First-principles data

We ran r2SCAN on O at a vacancy trap on the Si sublattice of cobalt disilicide (CoSi$_2$) (Fm$\bar{3}$m) (O coordination: 1 Si + 2 Co) and found that its closest O-Si contact is 1.66 Å, its closest O-Co contact is 1.93 Å and its distance from O to the nearest ideal Si lattice site (vacant) is 1.12 Å.
When an O interstitial in nickel monosilicide (NiSi) (Pnma) (alternative low-energy configuration, O coordinated to 2 Si and 1 Ni, 1.32 Å from the closest Si site of the defect-free lattice) is calculated with r2SCAN, the closest O-Si contact is 1.66 Å and the closest O-Ni contact is 1.85 Å.